According to rev-vdW-DF2, a bilayer of α-In2Se3-type Ga2Te3 (fourfold side up) on α-In2Se3-type Ga2Te3 (fourfold side down) in AbBcA AcBbA stacking (anion positions in capital letters, lowest atomic plane first) (remark: not checked against measurements; rough, as the gap is nearly or fully closed; a layer's own planes slip at some shifts, so it may keep its form only by symmetry; sensitive to the choice of valence shells) has an energy difference relative to the AbBcA BaCcB stacking configuration of 129.78 meV per unit cell and a vdW gap d_vdW (atomic plane to atomic plane) of 4.054 angstrom.
According to r²SCAN+rVV10, a bilayer of α-In2Se3-type In2S3 (fourfold side up) on α-In2Se3-type In2S3 (fourfold side down) midway between AbBcA BaCcB and AbBcA CbAaC stacking (under -4% biaxial strain, stacking listed bottom to top, anions in uppercase) (remark: not checked against measurements; a layer's own planes slip at some shifts, so it may keep its form only by symmetry) has an energy difference relative to the AbBcA BaCcB stacking configuration of 15.96 meV per unit cell and a vdW gap d_vdW (atomic plane to atomic plane) of 3.175 angstrom.